First-principles data

At the r2SCAN level, a Ga atom (bonded to 4 O; 2.68 Å from the defect) at an O vacancy holding one H (charge +1; as H on metal; the missing O was bonded to 1 In and 2 Ga; nearest metals Zn at 2.0 Å, In at 2.3 Å, Ga at 2.7 Å, Ga at 3.1 Å and Ga at 3.4 Å) in non-crystalline In–Ga–Zn oxide with [In]:[Ga]:[Zn] = 1:4:1 (remark: not checked against measurements; a learned potential made the glass; includes a lasting rearrangement of the glass; without the cell's charged background, about 0.2 eV higher per unit of positive charge; with the core hole its sign may differ) shows an initial-state ΔBE(Ga 1s) vs. the Ga mean in the defect-free film of 0.75 eV and a Ga 1s binding energy shift in the initial-state approximation, relative to the same atom without the defect of 0.04 eV.

At the r2SCAN level, a Ga atom (bonded to 4 O; 3.97 Å from the defect) at interstitial H (charge -1; as H on metal; nearest metals Zn at 1.7 Å, In at 1.9 Å, Zn at 2.8 Å, Zn at 2.9 Å and Zn at 3.2 Å) in non-crystalline In–Ga–Zn oxide with [In]:[Ga]:[Zn] = 1:3:6 (remark: not checked against measurements; a learned potential made the glass; usually not the lowest form at this charge; without the cell's charged background, about 0.2 eV higher per unit of positive charge; with the core hole its sign may differ) shows an initial-state ΔBE(Ga 1s) vs. the Ga mean in the defect-free film of -0.15 eV and a Ga 1s binding energy shift in the initial-state approximation, relative to the same atom without the defect of -0.05 eV.